[r²SCAN] HfZr4N5 (I4/mmm), Ti substituting for Zr (site 1 of 2), 25% Ti: average DOS within approximately ±0.4 eV of the Fermi level = 0.356 states/eV per atom